Computed values

HSE run on Bi3Te4O10Cl5 in C2/m, No. 12 finished: calculated band gap = 3.50 eV
HSE run on Na2FeN2 in Ibam, No. 72 finished: calculated band gap = 0.96 eV
HSE run on Ba2NiF6 in I4/mmm finished: sizes of the largest moments within atomic spheres (Ni) = 1.73 μB; vs experimental value: ordered moment 1.9 μB (tetragonal, for Ni, 4.2 K)
r²SCAN run on PtGaCrO6 in P42nm, No. 102 finished: mean Bader basin volume (Pt) = 11.8 Å³, mean Bader basin volume (Ga) = 6.8 Å³, mean Bader basin volume (Cr) = 6.7 Å³, mean Bader basin volume (O) = 10.8 Å³
r²SCAN+rVV10 run on Ba2CeCdS5 in Cmc21, No. 36 finished: energy above hull = 6 meV/atom, cohesive energy = 4.82 eV/atom, density = 4.75 g/cm³
r²SCAN+U run on Bi2V3(PO4)6 in P1 finished: electron mass (at 6° from the normal to the ab plane) = 10 m_e, electron mass (at 14° from the normal to the ac plane) = 40 m_e
r²SCAN run on CrCo2Ni6 in Fmmm, No. 69 finished: resistivity times mean free path along worst axis = 11.7 ×10⁻¹⁶ Ω m², spin polarisation of current = 20 %
r²SCAN+U shifted to the HSE06 gap run on CsMnSn3O8 in P1, No. 1 finished: refractive index at long wavelengths = 1.96, electronic permittivity = 3.84, refractive index at 589 nm = 2.01, birefringence at long wavelengths = 0.121, birefringence at 589 nm = 0.137, onset of direct absorption at 1 per μm = 2.94 eV
r²SCAN run on Fe3Ni7Pd2 in C2/m, No. 12 finished: magnetic moment = 1.22 μB per atom
r²SCAN run on Sc4NS2 in Cmmm finished: nearest neighbours (Sc–N) = 2.22 Å, nearest neighbours (Sc–S) = 2.50 Å
r²SCAN run on ThOs2B2 in Fddd, No. 70 finished: states at the Fermi level per eV per atom of its element (Th 6d) = 0.37, states at the Fermi level per eV per atom of its element (Th 5f) = 0.14, states at the Fermi level per eV per atom of its element (Os 5d) = 0.28, states at the Fermi level per eV per atom of its element (B 2p) = 0.086
HSE run on U3Ir3Sb4 in I-43d finished: calculated band gap = 0.00 eV
r²SCAN run on V15Mo in Cmmm finished: electrons per atom (filled shells, V 3d) = 4.0, band centre from the Fermi level (filled shells, V 3d) = -1.44 eV, electrons per atom (filled shells, Mo 4d) = 5.5, band centre from the Fermi level (filled shells, Mo 4d) = -2.23 eV
r²SCAN+rVV10 run on GeTeSe in C2/m, No. 12 (remark: elastically unstable) finished: elastic constant (C44) = 1.9 GPa, elastic constant (C55) = 9.6 GPa, elastic constant (C66) = 1.5 GPa, elastic constant (C15) = 1.9 GPa, elastic constant (C25) = 7.1 GPa, elastic constant (C35) = 0.3 GPa
r²SCAN run on PbTcO3 in Fd-3m finished: formation energy = -1.48 eV per atom
r²SCAN run on Ca2MnPt7P3 in I-4m2, No. 119 finished: magnetic moment = 0.37 μB per atom